At the r2SCAN level, a 2D slab of Hf3Ti2S4Se6 (Cm) (1 layer) shows an ionization energy of 5.83 eV.